Calculated properties

crystal, symmetry, measured, method, result
KCuTeSe3, P21/m, -, r2SCAN+rVV10, Te 5p orbital occupancy per atom 3.2; Se 4p orbital occupancy per atom 4.7; Se 4p-band center vs. E_F (occupied states) -3.33 eV
NbAsSe5, "P2_1/m, #11", -, r2SCAN+rVV10, C44 17.0 GPa; C55 14.4 GPa; C66 18.7 GPa; C15 2.2 GPa; C25 -1.4 GPa; C35 4.7 GPa
FeMg3Y4, "P4/mmm, #123", -, r2SCAN meta-GGA, σ_abs/V for a small spherical nanoparticle in water at λ = 400–700 nm 20 μm²/μm³; σ_abs/V for a small spherical nanoparticle in water at λ = 700–1350 nm 7.5 μm²/μm³
PdRhGe2, "Pmn2_1, #31", -, r2SCAN meta-GGA, Ge 4p orbital occupancy per atom 2.6; Ge 4p-band center vs. E_F (occupied states) -3.87 eV
Sr3In3Sn8, Immm, -, r2SCAN meta-GGA, reflectance at 450 nm 67 %; reflectance at 550 nm 67 %; reflectance at 633 nm 67 %; reflectance at 650 nm 68 %
YBiWO6, P-31c, YBiWO6 (phase not stated): band gap 2.71 eV, HSE06 hybrid DFT, computed energy gap 2.60 eV
CoZnRb2F6, "Fm-3m, #225", -, r2SCAN+U, E_above_hull 2 meV per atom; mass density 4.87 g/cm3
ordered W0.5Mo0.5Si2, "C2/m, #12", -, r2SCAN meta-GGA, volume 13.4 A^3/atom